Calculated properties

formula, space group, functional, average interband dielectric loss factor ε″ over the 800–2500 nm band
tetragonal V5CrAl2, I4/mmm, r2SCAN, 40
hexagonal YV6Sn2Ge4, P6/mmm, r2SCAN, 42
SrIn3Sn, Cmcm, r2SCAN, 25
monoclinic Rh4Ir3Cu, C2/m, r2SCAN, 139
monoclinic ZrNbNiP, P21/m, r2SCAN, 28
PdSn4P2, P2/m, r2SCAN+rVV10, 13
monoclinic PtCu3Au4, C2/m, r2SCAN, 34
orthorhombic TaNi2TeSe, Pnma, r2SCAN+rVV10, 12
RhPd2Cu9, P4/mmm, r2SCAN, 28
monoclinic YAgCuTe3, P21/m, r2SCAN+rVV10, 10
MgAu12In3, P4/mmm, r2SCAN, 14
tetragonal SrMgIrGe2, I-4m2, r2SCAN, 25
rhombohedral Zr2GeSb, R-3m, r2SCAN, 12
orthorhombic TiNiRuPt, Pmmm, r2SCAN, 39
tetragonal ScZrPt6, P4/mmm, r2SCAN, 18
monoclinic Er2Mo3Si4, P21/c, r2SCAN, 34
tetragonal V2RhAl2, I4/mmm, r2SCAN, 24
tetragonal CaScPt2Al, I-4m2, r2SCAN, 24
trigonal La2Pd6Ga, P-3m1, r2SCAN, 22
tetragonal La2CoInBi, P4/mmm, r2SCAN+rVV10, 20
tetragonal Y3MgPd12, P4/mmm, r2SCAN, 16
tetragonal HfPt12Sn3, P4/mmm, r2SCAN, 24
orthorhombic V5AlC2, Immm, r2SCAN, 43
orthorhombic Zr2P, Pnma, r2SCAN, 36
monoclinic La3Rh4Al2, C2/m, r2SCAN, 37
tetragonal LaNi2SbP, P4/nmm, r2SCAN, 31
tetragonal RhZnGe, I4/mmm, r2SCAN, 24
orthorhombic Sc2PtB6, Pbam, r2SCAN, 35
monoclinic CaMg5Sn6, C2/m, r2SCAN, 36
hexagonal Sc6GaSn2, P-62m, r2SCAN, 18
tetragonal Pd2Pt3, I4/mmm, r2SCAN, 52
orthorhombic Ba6Ag5Bi, Immm, r2SCAN, 17